Calculated properties

Task: estimate the hybrid DFT (HSE06) result for substitutional Pt on the S site in freestanding 2H-MoS2 monolayer.
Answer: stable charge state at midgap Fermi level 0.00 e and sole thermodynamically stable charge 0.00 e